Calculated properties

PBEsol on r²SCAN+rVV10 geometries gives a slab model of the orthorhombic Pca21 ZrO₂ (100) surface (free-standing, 6 cation layers) (polar axis c, 1×2 cell, bare, doped with 1 N for O and 1 F for O per 51 Å² cell, dopants in the outermost cation layer) (remark: not checked against measurements) an E_sol(N), HF and NH₃ consumed, H₂O released of 0.936 eV per N and a change in vacuum-level offset upon doping (face nearer the dopants minus far face) of -0.38 eV.